DFT results

Q: What does HSE06 on r²SCAN geometries give for an O atom (bonded to 2 In and 1 Ga at 1.84 to 2.16 Å) in a-InGaZnO4 at a low density of 5.53 g/cm³ (defect-free, quenched sample 2) (remark: such values missed their lab check; a learned potential made the glass; the sign means little, as η is near 1)?
A: The quadrupole coupling C_Q of ¹⁷O is 4.89 MHz.